In₇RuSb₈ (Fmm2), dopants close together
functional: r2SCAN
shortest Ru–Ru distance: 4.644 Å